solid In(C9H15N2)(Me)2 (C9H15N2 has SMILES CC(C)(C)NCc1ccc[n-]1), molecular solid in P21/c, primitive cell of 4 formula units, assumed to pack like the corresponding aluminum compound by rev-vdW-DF2 (remark: the real compound may be bridged, and far less volatile) → average indium–nitrogen bond length 2.265 Å, average indium–carbon bond length 2.174 Å, shortest intermolecular carbon–hydrogen contact distance 2.32 Å, minimum intermolecular H–H distance 2.26 Å, shortest intermolecular nitrogen–hydrogen contact distance 2.74 Å, shortest intermolecular indium–carbon contact distance 3.93 Å